DFT results

| crystal | space group | case | method | remark | result |
|---|---|---|---|---|---|
| monoclinic CaGaI3 | C2/m | - | DFT (PBEsol) | - | ΔE_f -1.25 eV atom⁻¹ |
| monoclinic C6N2Ti7W | Pm | - | DFT (PBEsol) | - | N(E) within ~0.4 eV of E_F 0.308 states/eV per atom |
| rhombohedral BaGeRhSr | R3m | Ca_Sr, 1/7 substitution | DFT (r2SCAN) | - | substitution energy E_sub -0.01 eV |
| TaMo6 | R-3 | (11-20) surface, 11.8 Å film | hybrid DFT (HSE06) | doubtful: it includes the strain energy of another functional's geometry | E_surf 3.50 J/m² |
| tetragonal NbPt3 | I4/mmm | Pd_Pt (site 1 of 2), 3.7% Pd-doped | DFT (r2SCAN) | - | N(E) within ~0.4 eV of E_F 0.505 states/eV per atom |
| monoclinic As2Ga3InP2(010) | Cm | 4.0-Å-thick slab | BLYP+D3 | - | IP 5.01 eV |
| rhombohedral As4Ga7N3 | R3 | - | PET-OMAD-S (machine-learned potential) | - | ΔE_f -0.26 eV atom⁻¹ |
| L12 GeNi3 | Pm-3m | Sb_Ni, 1/24 substitution | hybrid DFT (HSE06) | doubtful: the average over energy may be far from the value at the Fermi level itself, and can even change the other way | N(E) within ~0.4 eV of E_F 0.386 states/eV per atom |
| hexagonal AuC2PTa4 | P-6m2 | C_Au[0], 32 atoms per supercell | rSCAN | - | N(E) within ~0.4 eV of E_F 0.324 states/eV per atom |
| BiBrMgS2 | - | thin film exposing the (100) face, thickness: approx. 13 Å, indexing: ordered cell, substitution: In for outermost Bi | DFT (PBEsol) | - | conduction band minimum below the vacuum level 3.80 eV |
| ScPd2Sn | P63/mmc | (10-10) surface, 3.9 Å film | DFT (r2SCAN) | - | E_vac − E_F 3.88 eV |
| As4S3Te3 | - | P substituting for Te (6-fold site) in a sheet, 1 in 6 | r²SCAN+D3(BJ) | doubtful: it includes the strain energy of another functional's geometry | substitution energy E_sub 0.62 eV |